PBEsol run on SrCu₂SiAs (#107) finished: resistivity ρ at 300 K = 16.1 micro-ohm cm
PBEsol run on CuSiAsTe (R3m) finished: formation energy = 0.02 eV per atom